Calculated properties

gaseous Nb(O)H2, name: dihydridooxoniobium; G0W0@ωB97X-D3(BJ)//ωB97X-D3(BJ) (remark: not checked against measurements); binding energy of occupied level 7 (counted from the highest, with levels of like energy grouped): 27.4 eV
near-interface V_Si in a SiO2/Si0.75Ge0.25(110) stack (Si0.75Ge0.25 strained to Si), z = 8.7 Å into Si0.75Ge0.25, with z = 0 at interface 1, site surrounded by 3 Ge and 1 Si nearest neighbours; TASK (remark: one site in one model; the same calculation in HSE06 missed its lab check); effective correlation energy U (charge -1): 0.31 eV; effective correlation energy U (charge -2): 0.35 eV
SiO2(101) surface in the α-cristobalite phase with a silanol number of 4.9 OH/nm² (single silanols), etch step (*O)3SiF + H2O(g) → (*O)2SiF(OH) + *OH (H2O breaking the Si-O back bond; biaxially strained by -2%), simulation cell of 1.57 nm²; rev-vdW-DF2//r2SCAN+rVV10 (remark: r2SCAN+rVV10 missed its lab check on barriers; a higher saddle may lie on the way); activation barrier (from the adsorbed state): 1.70 eV; transition-state energy (relative to the separated reactants): 1.04 eV; reverse barrier: 1.04 eV
bare Al(111), reaction AlMe3 → AlMe2* + Me* (dissociative adsorption), 1.10 nm² cell; r2SCAN+rVV10; zero-point correction to the activation barrier (from the adsorbed state): 0.00 eV; zero-point correction to the transition-state energy (relative to the separated reactants): 0.03 eV; zero-point correction to the adsorption energy before reaction: 0.03 eV; zero-point correction to the reaction energy (from the separated reactants to the product): 0.02 eV
Ga vacancy near the interface between HfO2 and GaN(0001), d = 6.1 Å from interface 1 into GaN, (0001) Ga-face of GaN abutting HfO2, NN: 4 N; DFT-HSE06 (remark: one site in one model; this method missed its lab check); isotropic N-14 hyperfine coupling of the atom with the most spin (charge state -1): 18.6 MHz
indium zinc oxide (amorphous, 1 In per 2 Zn), O atom (neighbours Zn at 1.98 Å (which has 4 O), Zn at 2.03 Å (4 O), In at 2.20 Å (5 O), In at 2.24 Å (6 O)), pristine, quenched model 6, 1 eV broadening, energies calibrated against the measured ZnO peak; LAK with a full core hole on r2SCAN geometries (remark: not checked against measurements; a learned potential made the glass); peak cross-section of the O K-edge absorption (1st of 2 peaks): 1.11 Mb; peak cross-section of the O K-edge absorption (2nd of 2 peaks): 0.38 Mb
reaction 1/2 [ScBr3]2(g) + 5/2 SiH3N(CH3)2(g) → ScSi(s) + 5/2 CH3NCH2(g) + 3/2 SiBr2(g) + 5 H2(g); CCSD(T) with measured sublimation enthalpies and rev-vdW-DF2's formation energy of the solid; reaction enthalpy at 298 K: 6.83 eV
In-Ga-Zn oxide (amorphous, 2:1:3 metal atomic ratio), mean spectrum of 8 random O atoms, pristine, quenched model 4, 1 eV broadening, energies calibrated against the measured ZnO peak; LAK with a full core hole on r2SCAN geometries (remark: not checked against measurements; a learned potential made the glass); peak cross-section of the O K-edge absorption (1st of 2 peaks): 0.86 Mb; peak cross-section of the O K-edge absorption (2nd of 2 peaks): 0.79 Mb
tetragonal rutile SnO2, Au diffusing interstitially, path: the lowest for long-range travel along one line, charge +3; DFT-HSE06 (remark: not checked against measurements); migration barrier: 0.86 eV; migration volume (positive if pressure raises the barrier): 0.3 Å³; slope of the migration barrier with tensile biaxial strain in the (001) plane: -43 meV/%; slope of the migration barrier with tensile strain under uniaxial stress along [100]: -9 meV/%
freestanding Hf0.5Zr0.5O2 membrane with (100) faces and 8 cation layers, derived from the tetragonal P42/nmc polymorph, indexed with a = 3.6 Å, b = 3.6 Å, c = 5.2 Å, alternating Hf/Zr layers, coverage of 3 NH3 per 37 Å² surface cell on each side; r2SCAN+rVV10 (remark: not checked against measurements; some molecules are loosely bound and turn easily; sensitive to the arrangement of H; the k-mesh can miss a band edge); ionisation energy (mean of both faces): 4.89 eV; electron affinity (mean of both faces): 0.84 eV; theoretical band gap (counting any surface states): 4.05 eV
A-La2O3, F_O-V_La pair, charge -3, spin 1/2, on the O site with 4 La at a mean 2.39 Å, about Cs symmetry, nucleus: La with 7 O at 2.31 to 2.72 Å, 3.96 Å from the atom with the most spin, mean of 2 alike; DD-PBE0 on HSE06 geometries; net spin on the atom (in its Voronoi cell): 0.005 electrons
F on O's site in amorphous InGaZnO4 (cooled at 270 K/ps), at an O site originally bonded to Ga at 1.88 Å, In at 2.08 Å, Zn at 2.28 Å, In at 2.36 Å; DFT-HSE06 (remark: a learned potential made the glass; not checked against measurements; one site in one model; includes a lasting rearrangement of the glass); Fermi level, counted upwards from the conduction band minimum, at which the ion takes two electrons and parts into a neutral O vacancy and a distant ion (charge +1): 0.26 eV